{"compound": "HfTiSnC", "space_group": "P-6m2", "method": "r2SCAN", "occupied Sn 5p band centre relative to EF [eV]": -3.47, "C 2p orbital occupancy per atom": 3.3, "occupied C 2p band centre relative to EF [eV]": -3.83}
{"compound": "La6GeSb2S3", "space_group": "C2/m", "method": "r²SCAN+rVV10", "occupied S 3p band centre relative to EF [eV]": -4.30}
{"compound": "NiInZrTe3", "space_group": "P21/m", "method": "r²SCAN+rVV10", "occupied Zr 4d band centre relative to EF [eV]": -2.60, "Te 5s orbital occupancy per atom": 1.7, "occupied Te 5s band centre relative to EF [eV]": -11.56, "Te 5p orbital occupancy per atom": 4.4, "occupied Te 5p band centre relative to EF [eV]": -3.20}
{"compound": "La2MgCBi", "space_group": "P4/mmm", "method": "r²SCAN+rVV10", "occupied Bi 6s band centre relative to EF [eV]": -11.16, "Bi 6p orbital occupancy per atom": 3.7, "occupied Bi 6p band centre relative to EF [eV]": -2.74}
{"compound": "Sc8CAs3Te4", "space_group": "R-3m", "method": "r2SCAN", "occupied As 4p band centre relative to EF [eV]": -3.35, "Te 5s orbital occupancy per atom": 1.7, "occupied Te 5s band centre relative to EF [eV]": -12.14, "Te 5p orbital occupancy per atom": 4.7, "occupied Te 5p band centre relative to EF [eV]": -3.76}
{"compound": "YSc5Sb6", "space_group": "C2/m", "method": "r²SCAN+rVV10", "occupied Sb 5p band centre relative to EF [eV]": -2.47}
{"compound": "C20H8NiS12", "space_group": "P-1", "method": "r²SCAN+rVV10", "occupied S 3p band centre relative to EF [eV]": -4.89}
{"compound": "Y8P3Te3Se", "space_group": "R-3m", "method": "r²SCAN+rVV10", "occupied Te 5p band centre relative to EF [eV]": -4.08, "Se 4p orbital occupancy per atom": 4.6, "occupied Se 4p band centre relative to EF [eV]": -4.87}